First-principles data

| Crystal | Symmetry | Functional | Result |
|---|---|---|---|
| Zr2TiFe4As4 | Pm | DFT-r2SCAN | volume 16.3 Å³/atom |
| SrZrO2S | P4mm | r²SCAN shifted to the HSE06 gap | RI at 589 nm (polarization ⊥ c) 2.08; index of refraction along c at a wavelength of 589 nm 2.25 |
| PbMnO3 | P2/c | r²SCAN+U+rVV10 | average Pb Bader charge 1.35 e; average Mn Bader charge 1.96 e; average O Bader charge -1.10 e |
| LaPtAg | Pmma | DFT-r2SCAN | mean La Bader volume 21.8 Å³; mean Pt Bader volume 24.7 Å³; mean Ag Bader volume 25.6 Å³ |